Q: What does r²SCAN on HSE06 geometries give for a nearest-neighbor C<sub>Si</sub>–H<sub>i</sub> pair in c-elemental silicon (charge 0, spin 1/2, about C3v symmetry, nucleus: Si with 4 Si at 2.34 to 2.36 Å, 3.55 Å from the atom with the most spin, mean of 3 alike) (remark: the isotropic part lacks core polarization)?
A: The ²⁹Si a<sub>iso</sub> is -35.6 MHz and the b(²⁹Si) (A∥ = a + 2b) is -3.06 MHz.